Simulation summary

compound  symmetry  method  remark  result
AgAs2  P21/c  r²SCAN  -  enthalpy of formation 0.03 eV per atom
Zr3Co  Cmcm  r²SCAN  -  main component Vzz of the EFG tensor at Co 7.57 ×10²¹ V/m²; η of the EFG at Co 0.09; size of the Co NMR quadrupolar coupling CQ 76.9 MHz; maximum cobalt nuclear quadrupole resonance (NQR) frequency 16.5 MHz
SrPrCuSe2S  Cmcm  HSE  4f levels left out  theoretical VBM–CBM gap 1.77 eV
Mg6Zn5Al  Cmmm  r²SCAN  -  optical absorption per unit volume of a small spherical particle in water between 400 and 700 nm 7.4 μm²/μm³; optical absorption per unit volume of a small spherical particle in water between 700 and 1350 nm 1.0 μm²/μm³
Mg2Au4AlSn  R-3m  r²SCAN  -  reflectance (λ = 450 nm) 78 %; reflectance (λ = 550 nm) 79 %; reflectance (λ = 633 nm) 79 %; reflectance (λ = 650 nm) 80 %
C8H20Ga2O2  P-1  r2SCAN+rVV10  -  nearest-neighbour H–C distance 1.08 angstrom; nearest-neighbour C–O distance 1.41 angstrom; nearest-neighbour Ga–C distance 1.95 angstrom
YMn4Ge6  I-42m  r²SCAN  -  enthalpy of formation -0.13 eV per atom
RbGdO2  R-3m  r²SCAN  -  O 2p electron count per atom (filled states) 5.0; VBM-referenced center of mass of the occupied O 2p partial DOS -1.23 eV
Ag3SbS4  I-42m  r2SCAN shifted to the HSE06 gap  -  theoretical absorption edge offset above Eg 0.02 eV; direct absorption onset at α = 10 μm⁻¹ 1.96 eV; α_dir(589 nm) 14 per μm; maximum theoretical PV efficiency for a 0.5-micrometer-thick absorber (direct absorption only) 32.3 %
Ba4RhCuZn2  P-6m2  r2SCAN+rVV10  -  worst-axis ρ0λ 40.4 ×10⁻¹⁶ Ω m²
PtS  P42/m  r²SCAN  -  Pt 5d electron count per atom (filled states) 8.7; VBM-referenced center of mass of the occupied Pt 5d partial DOS -2.89 eV; S 3p electron count per atom (filled states) 4.4; VBM-referenced center of mass of the occupied S 3p partial DOS -4.85 eV
Au5In2Al  Cm  r²SCAN  -  reflectance (λ = 450 nm) 68 %; reflectance (λ = 550 nm) 74 %; reflectance (λ = 633 nm) 74 %; reflectance (λ = 650 nm) 74 %
La3Cu4P4F2  I4/mmm  r²SCAN  -  interband part of Im ε(ω) at a photon energy of 3 eV 15; interband part of Im ε(ω) at a photon energy of 5 eV 6.6
Ca4AuZn3  Pmm2  r²SCAN  -  daylight transmittance of a 10 nm film 50 %; width of the energy range where the principal components of Re ε differ in sign 0.00 eV; ⟨ε2^inter⟩ (800–2500 nm) 29
Ba3InN  C2/m  r2SCAN+rVV10  -  single-crystal elastic constant C46 -0.6 GPa
La2AgSi2  C2/m  r²SCAN  -  modulus of elasticity in shear 39.4 GPa; Young's modulus 99.7 GPa; ν 0.26; density ρ 5.96 g/cc; bulk modulus of elasticity 68.9 GPa; elastic anisotropy index Aᵁ 0.34
Y2NiIr4P3  P-4m2  r²SCAN  -  DOS at EF with SOC 0.30 per eV per atom; cohesion energy calculated with SO coupling 5.84 eV per atom
Ba2CuO2I  P21/m  r2SCAN+rVV10  -  ∂Eg/∂p -28.8 meV/GPa; theoretical volume deformation potential of the band gap aV 0.92 eV; theoretical dE_g^dir/d ln V 0.96 eV; bulk modulus of elasticity 32.0 GPa
CsKVS3  C2/m  HSE  -  theoretical smallest direct gap 2.14 eV; theoretical fundamental gap including spin–orbit effects 1.98 eV
NdMnGe  P4/nmm  r²SCAN  -  interband part of Im ε(ω) at a photon energy of 3 eV 14; interband part of Im ε(ω) at a photon energy of 5 eV 12
CaRhCu4  F-43m  r²SCAN  -  average Bader charge of Ca 1.32 e; average Bader charge of Rh -0.66 e; average Bader charge of Cu -0.17 e
Mg2In3Sn3  Pmmm  r²SCAN  -  enthalpy of formation 0.01 eV per atom
BaAgAu  P-6m2  r²SCAN  -  modulus of elasticity in shear 17.8 GPa; Young's modulus 47.0 GPa; ν 0.32; density ρ 8.46 g/cc; bulk modulus of elasticity 41.0 GPa; elastic anisotropy index Aᵁ 0.39
Sc3AsP  Pmmn  r²SCAN  -  average Bader charge of Sc 1.41 e; average Bader charge of As -2.03 e; average Bader charge of P -2.19 e